Computed values

Task: estimate the DD-RSH-CAM result for the P(O) defect in ordered Mg0.5Zn0.5O in Pmc21, orthorhombic (ordered alloy, 2a site coordinated by 2 Mg and 2 Zn at an average distance of 1.98 Å).
Answer: nearest-neighbor P-O distance (charge state +7) 1.52 angstrom, distance of the P atom from the lattice site, charge +7 1.72 angstrom, nearest-neighbor P-O distance (charge state +5) 1.60 angstrom, distance of the P atom from the lattice site, charge +5 1.63 angstrom, nearest-neighbor P-O distance (charge state +3) 1.64 angstrom and distance of the P atom from the lattice site, charge +3 1.51 angstrom

Q: What does r2SCAN give for the P(O) defect in alpha-TeO2 in P41212, tetragonal (remark: this charge state isn't settled)?
A: The nearest-neighbor P-O distance (charge state +3) is 1.51 angstrom, the distance of the P atom from the lattice site, charge +3 is 1.92 angstrom, the nearest-neighbor P-O distance (charge state +1) is 1.51 angstrom and the distance of the P atom from the lattice site, charge +1 is 1.83 angstrom.